PET-OMat-S (machine-learned potential) predicts that Cd₂Zn₈Te₅SSe₄ (Pm, monoclinic) has a volume of 27.4 Å³/atom.
PW91 gives the (001) surface of osbornite (TiN) (slab thickness = 6.4 Å) a density of states within about 0.2 eV of the Fermi level of 0.403 states/eV per atom.